First-principles data

r2SCAN+rVV10 run on polar orthorhombic (Pca21) Hf0.5Zr0.5O2 with Ti on 12.5% of the cation sites, stress-free, one quasi-random Hf14Zr14Ti4O64 cell, single domain, axis 1 the long one and 3 along the polarization as counted from fluorite (remark: not checked against measurements) finished: elastic constant C44 = 86 GPa, elastic constant C55 = 79 GPa, elastic constant C66 = 124 GPa
HSE06 on r2SCAN+rVV10 geometries run on wurtzite GaN containing 50 at.% gadolinium relative to total cations, stress-free, single Ga₂₄Gd₂₄N₄₈ special quasirandom structure, lowest-barrier path found without constraints for polarization reversal in 48 formula units (remark: not checked against measurements) finished: switching barrier = 38.7 meV per formula unit